First-principles data

formula, symmetry, method, bulk modulus K [GPa]
hafnium molybdate, P63/m, r2SCAN, 14